DFT (r2SCAN) gives Co on Hf's site in monoclinic HfO2 [P21/c] (net spin 3 μB at charge +2 and 2 μB at charge +1, in a metastable form at charge +2) (remark: the same atoms are lower as another defect; the spin is unsure; one charge would lose its carrier to a band; the host also self-traps holes; from an extrapolated curve; such barriers missed their lab check, and real ones can be far lower) a classical capture barrier from the configuration-coordinate curves (hole capture at charge +1) of 0.26 eV and a Marcus capture barrier (hole capture at charge +1) of 0.25 eV. DFT (r2SCAN) predicts that a v_Si-v_Si pair in diamond cubic Si (net magnetization 1 μB (q = +1), 0 μB (q = 0)) (remark: may be a broken-symmetry spin state; from an extrapolated curve; such barriers missed their lab check, and real ones can be far lower) has a classical capture barrier from the configuration-coordinate curves (electron capture at charge +1) of 2.04 eV. DD-r2SCAN gives Rh_Si in beta-Si3N4 (net magnetization 1 μB (q = -4), 0 μB (q = -5)) (remark: an unsure charge correction; such barriers missed their lab check, and real ones can be far lower) a classical capture barrier from the configuration-coordinate curves (electron capture at charge -4) of 0.03 eV and a Marcus capture barrier (electron capture at charge -4) of 0.02 eV. hybrid DFT (HSE06) gives Ru_i in hexagonal GaN (M_tot = 1 μ_B at q = +1, M_tot = 0 μ_B at q = 0, metastable state at q = 0) (remark: one charge is never the lowest (negative U); one charge would lose its carrier to a band; the carrier changes its orbital on the way; such barriers missed their lab check, and real ones can be far lower) a classical capture barrier from the configuration-coordinate curves (electron capture at charge +1) of 0.37 eV.